Computed values

Calculations on Hf-site Os (Os_Hf) in monoclinic hafnium oxide (charge +1, spin 3/2, about C1 symmetry, nucleus: Hf with 7 O at 2.03 to 2.33 Å, 3.37 Å from the atom with the most spin) with HSE (remark: hardly checked against measurements for such a metal; the isotropic part lacks core polarization) yield an isotropic component of the ¹⁷⁷Hf hyperfine tensor of 7.64 MHz and a ¹⁷⁷Hf dipolar HFC A_dip (A∥ = A_iso + 2A_dip) of 0.53 MHz.